Formula, Symmetry, Case, Theory, Remark, Result
intermetallic MgSn2, R32, "substitutional Mn on the Mg site, 1/8 substitution", HSE06, -, degree of spin polarisation around EF 1.25 %; net spin magnetic moment per cell 3.995 μ_B; max. atomic spin moment ms 4.390 μ_B
HfTi2NbN4 (hafnium titanium niobium nitride), Cmmm, "substitutional B on the N site (next to 2 Hf, 2 Nb and 2 Ti), 1/16 substitution", PBEsol, doubtful: two programs disagree under PBEsol, substitutional energy 2.23 eV
intermetallic Sr2ZnGa2, C2/m, -, HSE12, -, calculated bandgap 0.00 eV
Ag3AsO4, P-43n, "Mn substituting for Ag, 1 in 12", r²SCAN+rVV10, -, density of electronic states g(E) within roughly 0.4 eV on either side of the Fermi level 0.051 states/eV per atom; degree of spin polarisation around EF -0.90 %; net spin magnetic moment per cell 4.996 μ_B; max. atomic spin moment ms 4.245 μ_B